Simulation summary

| crystal | space group | case | theory | remark | unpaired electrons (charge 0) | unpaired electrons (charge -1) |
|---|---|---|---|---|---|---|
| La3CuSnSe7 | P63 | Al on Sn's site | r²SCAN+rVV10 with HSE06 band edges | further charges may be stable | 1 | 0.00 |